First-principles data

Crystal	Method	E − E_start [eV]
Si: silicon with 1 As and 2 C added, and 2 Si removed, structure bd4049	r2SCAN meta-GGA	-2.00